{"compound": "Ra2ThP2", "space_group": "R-3m", "method": "r²SCAN+rVV10", "magnetic moment per atom [μ_B/atom]": 0.00}
{"compound": "PdSn2", "space_group": "Fm-3m", "system": "wavelength: 633, thickness: 10", "method": "r²SCAN, from the optical spectrum", "Drude plasma frequency [eV]": 6.67}
{"compound": "Zn3(SO4)2(TeO3)", "space_group": "P1", "method": "r2SCAN meta-GGA", "theoretical band-gap energy [eV]": 4.61}
{"compound": "CsF", "space_group": "P63/mmc", "lab value": "CsF (Fm-3m): density 4.64 g/cm³ (single crystal)", "method": "r²SCANh", "theoretical Eg (direct) [eV]": 7.23, "mass per unit volume [g/cm³]": 4.65}
{"compound": "La2Ge2Bi", "space_group": "P4/mbm", "method": "r2SCAN meta-GGA", "formation energy from the elements [eV per atom]": -0.88}
{"compound": "Pa2OsIr", "space_group": "Amm2", "method": "r2SCAN meta-GGA", "magnetic moment per atom [μ_B/atom]": 0.00}
{"compound": "Sr2Pd", "space_group": "Fm-3m", "method": "r2SCAN meta-GGA", "magnetic moment per atom [μ_B/atom]": 0.00}
{"compound": "Li2CuSb", "space_group": "F-43m", "method": "r2SCAN meta-GGA", "mass per unit volume [g/cm³]": 5.30, "energy relative to competing phases [meV per atom]": 23, "crystal binding energy relative to isolated atoms [eV per atom]": 2.87}
{"compound": "Li2BaMgN2", "space_group": "P-4m2", "method": "r2SCAN meta-GGA", "mean atomic volume [A^3/atom]": 15.3}
{"compound": "Ni3V2S6", "space_group": "C2/m", "method": "r2SCAN meta-GGA", "formation energy from the elements [eV per atom]": -0.80}
{"compound": "ScNbO4", "space_group": "I-4m2", "method": "HSE06 hybrid DFT", "magnetic moment per atom [μ_B/atom]": 0.00}
{"compound": "In3S5", "space_group": "C2", "method": "r2SCAN meta-GGA", "mean atomic volume [A^3/atom]": 25.4}
{"compound": "K3Sn2HO3", "space_group": "P-3m1", "method": "vdW-DF3-opt2", "formation energy from the elements [eV per atom]": -1.22}
{"compound": "Ca5CdSn3", "space_group": "P63/mcm", "method": "r2SCAN meta-GGA", "magnetic moment per atom [μ_B/atom]": 0.00}
{"compound": "Cs2Au3P2H", "space_group": "R-3m", "method": "r²SCAN+rVV10", "mean atomic volume [A^3/atom]": 27.8}
{"compound": "Rh2NbSb", "space_group": "I4/mmm", "method": "r2SCAN meta-GGA", "formation energy from the elements [eV per atom]": -0.41}
{"compound": "3R-TaSe2", "space_group": "R3m", "method": "rev-vdW-DF2", "magnetic moment per atom [μ_B/atom]": 0.00}
{"compound": "BaYbP2O6", "space_group": "P312", "method": "HSE06 hybrid DFT", "theoretical Eg (direct) [eV]": 2.33}
{"compound": "AgGaB4S8", "space_group": "P-4", "method": "r2SCAN meta-GGA", "magnetic moment per atom [μ_B/atom]": 0.00}
{"compound": "NaBiHf2O6", "space_group": "R3", "method": "HSE06 hybrid DFT", "formation energy from the elements [eV per atom]": -2.68}
{"compound": "Ta3N4", "space_group": "I-43d", "method": "GGA-PBE", "mean atomic volume [A^3/atom]": 10.0}
{"compound": "Li2MgIn", "space_group": "Fm-3m", "method": "r2SCAN meta-GGA", "theoretical band-gap energy [eV]": 0.00}
{"compound": "Cs2LiMn3F12", "space_group": "R-3m", "method": "r2SCAN meta-GGA", "mass per unit volume [g/cm³]": 4.04, "energy relative to competing phases [meV per atom]": 9, "crystal binding energy relative to isolated atoms [eV per atom]": 4.29}
{"compound": "K3CrO4", "space_group": "I-42m", "method": "r2SCAN meta-GGA", "formation energy from the elements [eV per atom]": -1.98}